Computed values

At the r²SCAN level, ordered Na3Mg0.5Cd1.5SbO6 in P2, #3 shows a net magnetic moment of 0.00 μB/atom.
At the r²SCAN level, Ga6La in P4/nbm, #125 (no spin) shows a density of 6.50 g/cm³, a cohesive energy of 3.40 eV/atom and a states at Fermi level of 0.168 per eV per atom.